Computed values

[HSE06-D3(BJ)//r2SCAN+rVV10 with a ωB97M-V cluster correction] α-cristobalite SiO2(101) slab terminated with F at an areal density of 4.9 nm⁻², etch step (*O)SiF3 + FNO(g) → *ONO + SiF4(g) (FNO breaking the last Si-O back bond; once the site has reacted with 2 HF), 1.63 nm² supercell (remark: not checked against measurements): adsorption energy E_ads before reaction (negative = exothermic) = -0.43 eV, E(separated products) − E(separated reactants) = 0.06 eV, energy of the adsorbed products relative to the separated reactants = -0.17 eV, energy required to desorb the volatile reaction product = 0.23 eV
[r2SCAN+rVV10] clean silicon (001) surface with a 2×1 reconstruction, reaction GeH3SiH3(g) → GeH3* + SiH3* (dissociative adsorption; the two halves go to opposite ends of two neighbouring dimers) at whichever two nearby dimer atoms give the lowest path (bare Si and bare Si), surface cell area 2.36 nm² (remark: not checked against measurements): E_ads before reaction (negative = bound) = -0.71 eV, reaction energy at the most stable site found, from separated reactants to product = -2.57 eV